First-principles data

Calculations on a F interstitial (F$_{i}$) in Ta$_4$N$_5$ (#87) (F at its preferred site, with 6 N and 3 Ta in its coordination shell) with r2SCAN yield an energy quantum of the softest of the three localised fluorine vibrations with the host held fixed of 35 meV, a F vibrational energy ħω (middle of three modes, frozen host lattice) of 51 meV and a highest vibrational mode energy ħω of F (host atoms fixed) of 61 meV.